r2SCAN+rVV10 predicts that a surface Cu atom (bonded to 8 Cu, and to F of the adsorbate; 0.1 Å above the adsorbate-free surface's top heavy atom; one of 6 alike) beside reacted SF6 (split into F3S (with no bond to the surface) and 3 × F (on Cu)) on bare Cu(100) (coverage 0.99 per nm²) (remark: other products may be lower) has a minimum Cu–Cu bond length of 2.49 Å, a largest bond length d(Cu–Cu) of 2.62 Å and a Cu(surface)-F(adsorbate) bond distance of 2.01 Å.